crystal & space group & system & method & remark & result \\
\hline
tetragonal SrTiO$_3$ & - & Tc substitutional on Ti (TcTi), total spin moment of 3 μB in the 0 charge state and 2 μB in the -1 charge state & HISS & depends on the cell's size; may include a distortion of the host itself; this method missed its lab check & transition level above valence band (0/-1) 3.81 eV; transition level below conduction band (0/-1) 0.24 eV \\
O_i near the a-HfO$_2$/a-InGa$_3$Zn$_2$O$_8$ interface & - & interface 2, 0.1 Å into a-HfO$_2$, charge +2: bonded to 1 In + 2 O, charge -2: bonded to 2 Ga + 1 In + 1 Zn & HISS & one site in one model; the defect moves or rebonds away from this site; its depth differs with its charge; the same calculation in HSE06 missed its lab check & transition level above valence band of amorphous InGa3Zn2O8 (+1/0) 1.65 eV \\
clean monoclinic HfO$_2$($\bar{1}$11) slab & - & C atom (in C2H5; bonded to 2 H and C, and to Hf of the surface) of the adsorbed product of the step GaEt3 → GaEt2* + Et*, at a coverage of 0.76/nm² & HSE06 ΔSCF on r2SCAN+rVV10 geometries & not checked against measurements; the product may have lower forms & core-level C 1s binding-energy shift (relative to C bonded to 3 H and C in gaseous GaEt3) -2.79 eV \\
Al$_8$SbAs$_7$ & F$\bar{4}$3m, No. 216 & Ge substitutional on As (GeAs), ordered alloy, 24g site, CN = 4 (Al), mean bond 2.47 Å & r2SCAN meta-GGA & - & Bader charge of the Ge atom (defect charge 0) -2.13 e; Bader charge of the Ge atom (defect charge -1) -2.35 e \\